V3BiSb (space group #166)
functional: r2SCAN meta-GGA
remark: doubtful: the cell and its end members may not have kept one structure
energy of mixing from V3Sb2 and V3Bi2 in the R-3m structure: 27.44 meV/atom

V6Bi3Sb (space group #160)
functional: rev-vdW-DF2
remark: doubtful: it includes the strain energy of another functional's geometry
energy of mixing from V3Sb2 and V3Bi2 in the R-3m structure: 13.06 meV/atom